Formula  Space group  Theory  Mo spin moment magnitude (with SOC) [Bohr magnetons]  net spin moment μS from a spin-orbit calculation [μB per formula unit]
Cu3MoTe4  P-43m, No. 215  r2SCAN+rVV10  0.77  1.00